Simulation summary

| formula | space group | case | functional | remark | result |
|---|---|---|---|---|---|
| SnSi2Ge3C6 | Cm | - | PET-OMAD-S (machine-learned potential) | - | modulus of rigidity (Hill average) 131.6 GPa; modulus of elasticity (Hill average) 316.8 GPa; frequency of the highest optical mode at Γ in the computed cell 813.5 cm⁻¹; ΔH_mix relative to SnSi5C6 (Cm) and SnGe5C6 (Cm) 11.66 meV per atom; Poisson's ratio νH in the Hill approximation 0.203; estimated Vickers hardness (empirical correlation) 19.88 GPa |
| intermetallic Pt6Au5Zn | P-6m2 | Ag-on-Au substitution (site 2 of 3), doped with 20% silver | PBEsol | - | mean density of states in a window of roughly ±0.4 eV centred on EF 0.499 states/eV per atom |
| magnesium indium arsenide (Mg10InAs) | Amm2 | - | PBEsol | - | ΔEf -0.06 eV/atom |
| 3C-AlN(110) surface | - | 15.5 Å thin film | MACE-MPA-0 (machine-learned potential) | - | surface energy γ 2.18 J/m2 |
| ordered W0.5Mo0.5N | P3m1 | S-on-N substitution (site 1 of 8), doped with 12.5% sulfur | PBEsol | - | mean density of states in a window of roughly ±0.4 eV centred on EF 0.467 states/eV per atom |
| PtSnSSe3 | - | ultrathin sheet | PBEsol | - | mixing enthalpy ΔH_mix with respect to Pt2SSe3 and Sn2SSe3 in the same 2D structure -11.38 meV per atom |
| ZrSiO4 | I-4m2 | - | r²SCAN | - | computed minimum direct band gap 3.936 eV |
| hafnium zirconium molybdenum carbide (HfZrMo2C4) | C2/m | - | PET-MAD-S 1.6 (machine-learned potential) | - | ΔEf -0.55 eV/atom |
| In6P5As | C222 | neutral H interstitial, 24-atom host supercell, chemical potentials taken from the elemental phases | r²SCAN | - | ΔEf 1.84 eV |
| silver sodium oxide (Ag3Na5O4) | I4/mmm | neutral Na-site vacancy (10-fold site), 24-atom host supercell, chemical potentials taken from the elemental phases | AM05 | doubtful: it includes the strain energy of another functional's geometry | ΔEf 1.88 eV |
| Zn2CdSTe2 | Cm | - | HSE06@PBE | - | computed widest gap in the density of states around EF 1.457 eV; computed electronic gap between occupied and empty levels 1.457 eV |
| TaNbAl6 | Cmmm | W substituting for Nb, under -0.75% of biaxial strain in the (010) plane ({001} on the underlying tetragonal axes), 1 in 4 | optB88-vdW | doubtful: it includes the strain energy of another functional's geometry | energy of substitution 1.12 eV |
| cadmium mercury telluride (Cd2HgTe3) | I-4m2 | P-on-Te substitution (next to 4 Cd), 1 in every 15 substituted | PBEsol | - | lattice parameter a 4.563 Å; lattice constant c 19.29 Å; doped-site bond distance d_avg, averaged over the 4 nearest neighbours 2.493 Å; relative change in mean atomic volume -2.419 % |
| indium gallium aluminum arsenide (InGaAlAs3) | Pmm2 | Ge-on-Al substitution, 1 in every 4 substituted | r²SCAN | doubtful: it includes the strain energy of another functional's geometry | energy of substitution 1.93 eV |
| delafossite CuInO2 | R-3m | (11-20) surface, 6.7 Å film | LDA+U | - | valence band maximum below the vacuum level 5.38 eV |
| LaRu4P12 | Im-3 | neutral Ru interstitial, 34-atom cell, from the pure elements | BLYP | doubtful: it includes the strain energy of another functional's geometry | ΔEf 2.92 eV |